Simulation summary

When Rb2O2 [P63/mmc] is calculated with DFT (r2SCAN), the bulk modulus B is 29 GPa.